crystal  space group  system  theory  remark  result
titanium bismuth nitride Ti6Bi2N  -  film, in (0001) orientation,, about 14 Å thick (on the ordered crystal's own axes), with As for the outermost Bi  DFT (PBEsol)  -  magnetic moment per atom 0.2 Bohr magnetons per atom
BeCd2SeTe2  #44  (010)-oriented surface, 8.5 Å film  WC  -  electron affinity (EA) 3.9 eV
Ba2Pd3AuIn4  C222  La substituting for Ba, 1 in 6  DFT (PBEsol)  -  lattice parameter along the a axis 6.818 Å; cell length b 6.793 Å; unit-cell parameter c 10.40 Å; mean dopant-site bond length (CN = 18) 3.582 Å; relative change in mean atomic volume -1.273 %
Sn3Ge4C  P3m1  (11-20) surface, 4.0 Å film  HISS  -  density of states N(E) averaged over approximately EF ± 0.2 eV 0.322 states/eV per atom
CsMnCrF6  P312  -  DFT (PBEsol)  -  largest single-site spin moment (m_max) 4.540 μ_B
Fe12CoNiPt2  I4/mmm  -  DFT (r2SCAN)  -  crystallographic density Dx 9.955 g/cc; mean nearest-neighbour distance 2.494 Å; lattice parameter along the a axis 5.829 Å; unit-cell parameter c 11.57 Å; mean nearest-neighbour (NN) distance of cobalt for a coordination number of 8 2.470 Å; mean nearest-neighbour (NN) distance of nickel for a coordination number of 8 2.494 Å
AsFrH  #12  (010)-oriented surface, 8.6 Å film  DFT (r2SCAN)  -  slab thickness between the outermost nuclei 5.898 Å; shortest interatomic distance d_min 1.540 Å
Lu4Te2SeS  P2/m  -  DFT (r2SCAN)  -  ΘD (elastic) 224.4 K
lead zirconium oxide  #14  -  sX-LDA  -  calculated lowest direct band-gap energy E_dir 3.779 eV
SbSeCl  C2/m  sheet, 4 layers  HSE06+D3  -  electron affinity (EA) 4.7 eV
barium tin oxide Ba3Sn2O7  #10  Na(Ba) defect (8-fold site), 1 in 6  DFT (r2SCAN)  doubtful: the result may have an error that comes from the set-up or the analysis  mean dopant-site bond length (CN = 8) 2.693 Å
Mg2GdNi9 intermetallic  #166  -  DFT (PBEsol)  -  density of states N(E) averaged over approximately EF ± 0.4 eV 1.088 states/eV per atom; spin polarization near the Fermi level -9.98 %; largest single-site spin moment (m_max) 6.923 μ_B